{"formula": "FeCo2NiB2", "sg": "Fmm2", "xc": "LDA", "N(E) within ~0.4 eV of E_F [states/eV per atom]": 1.033, "degree of spin polarisation around E_F [%]": -44.90, "maximum atom-resolved spin moment [μ_B]": 1.928}
{"formula": "MgScInSi", "sg": "Pmmm", "xc": "HSE12s", "N(E) within ~0.2 eV of E_F [states/eV per atom]": 0.383, "average Fermi velocity [10⁵ m/s]": 6.876, "G_H [GPa]": 33.99, "E_VRH [GPa]": 87.69, "Hill-averaged Poisson ratio": 0.290, "polycrystalline longitudinal elastic wave velocity v_l [km/s]": 5.054}
{"formula": "Hf3TiC2Ge2", "sg": "#156", "xc": "r²SCAN", "remark": "doubtful", "N(E) within ~0.2 eV of E_F [states/eV per atom]": 0.347}
{"formula": "CsRb2ReO4", "sg": "I-4", "case": "+1.6% biaxial strain in the (001) plane", "xc": "GGA-PBEsol", "total (electronic + ionic) dielectric constant": 9.7}